Simulation summary

Formula, Symmetry, Functional, Mean density of states in a window of roughly ±0.4 eV centred on EF [states/eV per atom]
hcp Cd, P63/mmc, LAK, 0.234